| formula | system | theory | remark | result |
|---|---|---|---|---|
| cyclo[C(CH)CCHCHCH] on the Si termination of IrSi(011) (axis setting b < a < c) | - | r2SCAN+rVV10//rev-vdW-DF2 | the same calculation in rev-vdW-DF2 missed its lab check | formation energy referenced to gas-phase CH4 and H2 7.49 eV |
| CH3CCHCCH2 on Al/Co-terminated CoAl(110) | - | optB88-vdW//rev-vdW-DF2 | the same calculation in rev-vdW-DF2 missed its lab check | formation energy referenced to gas-phase CH4 and H2 4.56 eV |
| interstitial F in amorphous In-Ga-Zn-O with an In:Ga:Zn atomic ratio of 4:1:1 | site occupied as fluoride at defect charge -1, F lying 2.01 and 2.15 Å from two Zn cations and 2.26 Å from one In, electron chemical potential at the CBM, ½F2 reference state | HSE06 (relaxed in HSE06) | a learned potential made the glass; not checked against measurements; one site in one model | formation energy in charge state -1 -3.10 eV |
| NH2NH on (111)-oriented iridium with a preadsorbed MeCp density of 1.9 × 10¹⁴ cm⁻² | supercell area of 1.61 nm² | RPBE//rev-vdW-DF2 | the same calculation in rev-vdW-DF2 missed its lab check on clean surfaces | formation energy referenced to gas-phase NH3 and H2 2.07 eV |
| atomic O adsorbed on Ru(0001) precovered with 2.0 tmm per nm² | 1.02 nm² cell, tmm: trimethylenemethane | r2SCAN+rVV10//rev-vdW-DF2 | the same calculation in rev-vdW-DF2 missed its lab check on clean surfaces | formation energy referenced to gas-phase H2O and H2 -0.62 eV; adsorption energy difference from the bare surface (positive if weaker) 0.10 eV |
| SiH2N(CH3)2 adsorption on Ni-terminated δ-Ni2Si(100), axes ordered b < a < c | - | rev-vdW-DF2 | this method missed its lab check | reaction energy of formation from gaseous CH4, NH3, SiH4 and H2 -0.81 eV |
| Ta(NH)I adsorbed on N-terminated ε-TaN(10-11) | - | optB88-vdW//rev-vdW-DF2 | the same calculation in rev-vdW-DF2 missed its lab check | formation energy referenced to solid Ta and gas-phase HI, NH3 and H2 -3.51 eV |
| adsorbed Ni(PF3)3 on NiAl(110) (mixed Al/Ni termination, Al(CH3) precoverage 4.9 nm⁻²) | supercell area of 1.64 nm² | rev-vdW-DF2 | this method missed its lab check on clean surfaces | formation energy referenced to solid Ni and gas-phase HF, PH3 and H2 -6.68 eV; adsorption energy difference from the bare surface (positive if weaker) 0.04 eV |